DFT results

V_Ru at the Al-terminated (210) surface of CsCl-type RuAl, ideal cut, lowest-energy termination; DFT-PBEsol (remark: not checked against measurements; uses lower magnetic states in which it wasn't relaxed); effective formation energy E_f,eff at T = 300 °C, referenced to the stoichiometric bulk 0.50 eV